{"compound": "ordered Sn0.25Ge0.625Si0.125", "space_group": "P3m1, No. 156", "system": "uniaxial [0001] strain of +3%", "method": "r²SCAN", "remark": "without LO-TO splitting", "highest Γ-point phonon frequency [cm⁻¹]": 357}
{"compound": "strontium tin telluride SrSn2Te3", "space_group": "P-3m1, No. 164", "method": "PET-OMAD-S (machine-learned potential)", "Voigt–Reuss–Hill shear modulus [GPa]": 22.15, "E_VRH [GPa]": 55.83, "elastic stiffness coefficient c11 [GPa]": 66.93, "elastic stiffness coefficient c12 [GPa]": 17.78, "elastic stiffness coefficient c13 [GPa]": 31.55, "elastic stiffness coefficient c33 [GPa]": 53.76}